Simulation summary

wurtzite aluminum nitride (space group P6₃mc, #186), Sc(Al)-V(N), charge -1, spin 1, about Cs symmetry, nucleus: N with 4 Al at 1.87 to 1.93 Å, 3.56 Å from the atom with the most spin, mean of 4 alike
functional: r²SCAN on HSE06 geometries
¹⁴N NQCC: -0.16 MHz
integrated spin magnetization in the atom's Voronoi volume: 0.058 electrons

boron nitride (space group F4̄3m, #216), Be(B)-Mg(B), charge -1, spin 1/2, about Cs symmetry, nucleus: N with 3 B at 1.50 to 1.52 Å and 1 Mg at 1.85 Å, 2.96 Å from the atom with the most spin
functional: r²SCAN on HSE06 geometries
¹⁴N NQCC: -3.02 MHz
integrated spin magnetization in the atom's Voronoi volume: 0.038 electrons

hexagonal gallium nitride, Ruᵢ center, charge +1, spin 1/2, about Cs symmetry, nucleus: N with 4 Ga at 1.90 to 2.07 Å and 1 Ru at 2.33 Å, 2.33 Å from the atom with the most spin
functional: r²SCAN on HSE06 geometries
remark: this charge is never the stable one
¹⁴N NQCC: 0.67 MHz
integrated spin magnetization in the atom's Voronoi volume: 0.085 electrons

magnesium oxide (space group Fm3̄m, #225), N(O)-V(Mg), charge -1, spin 1, about C2v symmetry, nucleus: N with 5 Mg at 2.19 to 2.24 Å, part of the defect and with the most spin
functional: r²SCAN on HSE06 geometries
¹⁴N NQCC: -7.03 MHz
integrated spin magnetization in the atom's Voronoi volume: 1.569 electrons

baddeleyite (zirconia), N(O)-Sc(Zr), charge -1, spin 1/2, on the O site with 4 Zr at a mean 2.21 Å, about C1 symmetry, nucleus: N with 3 Zr at 2.15 to 2.21 Å and 1 Sc at 2.56 Å, part of the defect and with the most spin
functional: r²SCAN on HSE06 geometries
remark: this charge is never the stable one
¹⁴N NQCC: 5.95 MHz
integrated spin magnetization in the atom's Voronoi volume: 0.784 electrons

cubic yttrium oxide, N(O)-V(Y), charge +1, spin 1/2, on the Y site with 6 O at a mean 2.28 Å, about C1 symmetry, nucleus: N with 2 O at 1.36 Å and 2 Y at 2.87 to 2.94 Å, part of the defect and with the most spin
functional: r²SCAN on HSE06 geometries
¹⁴N NQCC: 4.97 MHz
integrated spin magnetization in the atom's Voronoi volume: 0.633 electrons

β-silicon nitride, Tc(Si) center, charge 0, spin 1/2, about Cs symmetry, nucleus: N with 2 Si at 1.70 to 1.72 Å and 1 Tc at 1.87 Å, 1.87 Å from the atom with the most spin
functional: r²SCAN on HSE06 geometries
¹⁴N NQCC: 0.82 MHz
integrated spin magnetization in the atom's Voronoi volume: 0.003 electrons

wurtzite ZnO (space group P63mc), Ag on Zn's site next to N on O's site, charge +3, spin 1/2, about Cs symmetry, nucleus: N with 1 O at 1.23 Å and 1 Ag at 2.04 Å, part of the defect and with the most spin
functional: r²SCAN on HSE06 geometries
¹⁴N NQCC: 3.48 MHz
integrated spin magnetization in the atom's Voronoi volume: 0.743 electrons

sinoite (disilicon dinitride oxide), Bi(Si) center, charge 0, spin 1/2, about C1 symmetry, nucleus: N with 2 Si at 1.68 Å and 1 Bi at 2.11 Å, 3.95 Å from the atom with the most spin
functional: r²SCAN on HSE06 geometries
¹⁴N NQCC: -2.43 MHz
integrated spin magnetization in the atom's Voronoi volume: 0.230 electrons

4H-SiC (space group P63mc), Cl on C's site next to N on C's site, 4H polytype, charge +1, spin 1/2, on the hexagonal site of C and the hexagonal site of C, about C1 symmetry, nucleus: N with 3 Si at 1.75 to 1.78 Å, part of the defect, 5.06 Å from the atom with the most spin
functional: r²SCAN on HSE06 geometries
¹⁴N NQCC: -2.07 MHz
integrated spin magnetization in the atom's Voronoi volume: 0.002 electrons